First-principles data

Crystal; Symmetry; System; Functional; B_0 [GPa]
PdSe; P63/mmc; -; MACE-MPA-0 (machine-learned potential); 113
NbW2MoS8; Pmm2, #25; -; GFN1-xTB (tight binding); 56
Y2SeTe2; P-6m2, #187; -; MACE-MPA-0 (machine-learned potential); 41
NiAg3; Pm-3m, #221; constrained to the PtAg3 lattice; PBEsol; 92
Al3As2Sb; I-4m2, #119; -; SevenNet-0 (machine-learned potential); 60
TiRu; Pm-3m; on the lattice of HfRu; r²SCAN; 113
HfTiN2; P4/nmm, #129; -; PET-MAD-S 1.6 (machine-learned potential); 228
TaZrC2; P4/mmm, #123; -; PBE; 272